Calculated properties

DFT (r2SCAN) run on Sc4ZrAg (space group P4/mmm) finished: formation energy from the elements = -0.06 eV atom⁻¹
SCAN run on monoclinic NbMg5O6 (space group C2/m) (remark: doubtful: it includes the strain energy of another functional's geometry) finished: formation energy from the elements = -2.58 eV atom⁻¹
r²SCAN+D3(BJ) run on cubic Zn3Hf3N (space group Fd-3m) (remark: doubtful: it includes the strain energy of another functional's geometry) finished: formation energy from the elements = -0.82 eV atom⁻¹
DFT-PBEsol run on monoclinic Nb8BC3 (space group C2/m) finished: formation energy from the elements = -0.50 eV atom⁻¹
PET-OMat-S (machine-learned potential) run on trigonal Cu4NiCo3 (space group P3m1) finished: formation energy from the elements = 0.10 eV atom⁻¹
hybrid DFT (HSE06) run on monoclinic In3AlGa4As6Sb2 (space group Cm) (remark: doubtful: it includes the strain energy of another functional's geometry) finished: formation energy from the elements = -0.36 eV atom⁻¹
r²SCAN+rVV10 run on triclinic W2Te3Se3 (space group P-1) finished: formation energy from the elements = -0.10 eV atom⁻¹
hybrid DFT (HSE06) run on hexagonal Al3AuIr2Zr3 (space group P-62m) (remark: doubtful: it includes the strain energy of another functional's geometry) finished: formation energy from the elements = -0.95 eV atom⁻¹